Simulation summary

crystal & system & method & remark & result \\
\hline
MoBr4/SiH3Cl thermal ALD process for MoSi2 on Si-terminated hexagonal MoSi2(10-11) & doses: 10 Pa for 2 s then 100 Pa for 10 s, with 5 s purges & a mean-field microkinetic model on rev-vdW-DF2 (worse than guessing on published processes) & this model missed its lab check; growth from the precursor alone may be false; some by-products' volatility is assumed; saturation is unsure, as dense layers rebuild the surface; no growth of MoSi2, with solid MoBr2 favoured; that may be false, as this functional puts deposition too far uphill & net Mo gain per ALD cycle at a substrate temperature of 200 °C 0.12 atoms/nm²; net Si gain per ALD cycle at a substrate temperature of 200 °C 0.042 atoms/nm² \\
thermal atomic layer deposition of Mo on Mo(111) from MoO2Br2 and CH3OH, with MoO2Br2 dosed first & doses: 10 Pa for 2 s then 100 Pa for 10 s, with 5 s purges & a mean-field microkinetic model on rev-vdW-DF2 (worse than guessing on published processes) & this model missed its lab check; a real surface may go on oxidising; by-products leave only because the model's crowding weakens their binding; self-limited growth & net Mo gain per ALD cycle at a substrate temperature of 300 °C 0.53 atoms/nm² \\
thermal ALD cycle Mo(C6H6)2 → purge → Si3H8 → purge for Mo5Si3 on the Si-terminated (110) surface of Mo5Si3 & doses: 10 Pa for 2 s then 100 Pa for 10 s, with 5 s purges & a mean-field microkinetic model on r2SCAN+rVV10//rev-vdW-DF2 (worse than guessing on published processes) & this model missed its lab check; the model has no sink for the precursor's carbon, so any that stays limits growth; no growth of Mo5Si3, with solid SiC favoured; that may be false, as this functional puts deposition too far uphill; the lack of growth may be false, as a ligand can't leave in the model & net Mo gain per ALD cycle at a substrate temperature of 200 °C 0.00 atoms/nm²; net Si gain per ALD cycle at a substrate temperature of 200 °C 0.00 atoms/nm²; net Mo gain per ALD cycle at a substrate temperature of 300 °C 0.00 atoms/nm²; net Si gain per ALD cycle at a substrate temperature of 300 °C 0.00 atoms/nm² \\